Simulation summary

According to r2SCAN, the SrIrCoSi2 (100) surface in I-4m2 (6.0 Å thick film) has a calculated bandgap energy of 0.00 eV.